{"compound": "Mo(NH)Cl3* dissociation to MoNCl3* and H* on the Mo/N termination of β-Mo2N(001)", "method": "rev-vdW-DF2", "breaking N-H bond distance at the TS [Å]": 1.43, "magnitude of the imaginary frequency at the transition state in the rigid-slab approximation [cm-1]": 1345, "Q_ads^TS (Bader, net) [e]": -1.42, "zero-point energy correction to the forward activation energy [eV]": -0.17}
{"compound": "reaction Hf(N(CH3)2)(NH3)* → Hf(HN(CH3)2)(NH2)* on Hf/N-terminated HfN(100)", "method": "rev-vdW-DF2", "remark": "the program warned about an electronic state; further bonds break past the saddle", "breaking N-H bond distance at the TS [Å]": 1.27, "length of the forming N-H bond in the transition state [Å]": 1.37, "magnitude of the imaginary frequency at the transition state in the rigid-slab approximation [cm-1]": 1110, "Q_ads^TS (Bader, net) [e]": -0.10, "zero-point energy correction to the forward activation energy [eV]": -0.10}
{"compound": "the reaction NH3* → NH2* + H* on Mo(110) precovered with 7.1 NH per nm²", "system": "1.12 nm² cell", "method": "rev-vdW-DF2", "remark": "the layer has a lower arrangement that the search missed; counts from the reactant's rearranged layer; the search may have missed a lower arrangement of the layer", "breaking N-H bond distance at the TS [Å]": 1.33, "magnitude of the imaginary frequency at the transition state in the rigid-slab approximation [cm-1]": 1270, "Q_ads^TS (Bader, net) [e]": -0.35, "zero-point energy correction to the forward activation energy [eV]": -0.18}
{"compound": "rearrangement of Ti(NH3)Br3* into Ti(HBr)(NH2)Br2* on the N/Ti termination of TiN(100)", "method": "rev-vdW-DF2", "remark": "further bonds break past the saddle", "breaking N-H bond distance at the TS [Å]": 1.58, "length of the forming Br-H bond in the transition state [Å]": 1.57, "magnitude of the imaginary frequency at the transition state in the rigid-slab approximation [cm-1]": 160, "Q_ads^TS (Bader, net) [e]": -0.30, "zero-point energy correction to the forward activation energy [eV]": -0.18}
{"compound": "the reaction Ta(NH3)F5* → Ta(NH2)F5* + H* on N-terminated ε-TaN(10-11)", "method": "rev-vdW-DF2", "remark": "the barrier may be far too high, as the path may not begin at the reactant's lowest pose", "breaking N-H bond distance at the TS [Å]": 1.48, "magnitude of the imaginary frequency at the transition state in the rigid-slab approximation [cm-1]": 1311, "Q_ads^TS (Bader, net) [e]": -1.09, "zero-point energy correction to the forward activation energy [eV]": -0.24}
{"compound": "the reaction N2H4* → NH2NH* + H* on Ru(0001) precovered with 1.3 PhEt per nm²", "system": "1.59 nm² cell, PhEt: ethylbenzene", "method": "rev-vdW-DF2", "breaking N-H bond distance at the TS [Å]": 1.48, "magnitude of the imaginary frequency at the transition state in the rigid-slab approximation [cm-1]": 1157, "Q_ads^TS (Bader, net) [e]": -0.21, "zero-point energy correction to the forward activation energy [eV]": -0.25}
{"compound": "the reaction NH2NH* → NHNH* + H* on Ir(211)", "method": "rev-vdW-DF2", "breaking N-H bond distance at the TS [Å]": 1.41, "magnitude of the imaginary frequency at the transition state in the rigid-slab approximation [cm-1]": 1253, "Q_ads^TS (Bader, net) [e]": -0.19, "zero-point energy correction to the forward activation energy [eV]": -0.23}